With HSE06 hybrid DFT, we obtain for CaCuCoF7 (C2/c, #15) a HSE06 mean altermagnetic band splitting of 0.059 eV.
Calculations on BiCoO3 (Cc, #9) with HSE06 hybrid DFT yield a HSE06 mean altermagnetic band splitting of 0.085 eV.
Calculations on Ti2SnRu3O12 (I41md, #109) with HSE06 hybrid DFT yield a HSE06 mean altermagnetic band splitting of 0.103 eV.
Calculations on NaMnO2 (P21/c, #14) with a test of r²SCAN+U's magnetic order (no splitting calculated) yield a HSE06 mean altermagnetic band splitting of 0.000 eV.
Calculations on Mn2SiO4 (I-42d, #122) with HSE06 hybrid DFT yield a HSE06 mean altermagnetic band splitting of 0.029 eV.
With a test of r²SCAN's magnetic order (no splitting calculated), we obtain for AlRuO4 (P21/c, #14) (remark: not an altermagnet) a HSE06 mean altermagnetic band splitting of 0.000 eV.
Calculations on Rb2ZnCr2Se4 (P42/nnm, #134) with a test of r²SCAN+rVV10's magnetic order (no splitting calculated) (remark: not an altermagnet) yield a HSE06 mean altermagnetic band splitting of 0.000 eV.
With HSE06 hybrid DFT, we obtain for brownmillerite Sr2Co2O5 (Pnma, #62) a HSE06 mean altermagnetic band splitting of 0.018 eV.
Calculations on CuMoO4 (Pnma) with HSE06 hybrid DFT yield a HSE06 mean altermagnetic band splitting of 0.016 eV.
With HSE06 hybrid DFT, we obtain for ZnCoO2 (I-42d, #122) a HSE06 mean altermagnetic band splitting of 0.009 eV.
With a study of an altermagnet's splitting in HSE06 (with r²SCAN+rVV10's k-mesh correction), we obtain for NH4CrCl3 (Cc) (remark: from a coarse k-mesh) a HSE06 mean altermagnetic band splitting of 0.053 eV.
With HSE06 hybrid DFT, we obtain for NiO (P63/mmc, #194) a HSE06 mean altermagnetic band splitting of 0.016 eV.
Calculations on AgClF (P41, #76) with HSE06 hybrid DFT yield a HSE06 mean altermagnetic band splitting of 0.091 eV.
With HSE06 hybrid DFT, we obtain for Fe2MoO6 (I41md) a HSE06 mean altermagnetic band splitting of 0.128 eV.
Calculations on CeMnO3 perovskite (Pnma, #62) with a test of r²SCAN+U's magnetic order (no splitting calculated) (remark: not an altermagnet) yield a HSE06 mean altermagnetic band splitting of 0.000 eV.
Calculations on CeReCl7 (P42/mmc, #131) with a test of r²SCAN+U's magnetic order (no splitting calculated) (remark: not an altermagnet) yield a HSE06 mean altermagnetic band splitting of 0.000 eV.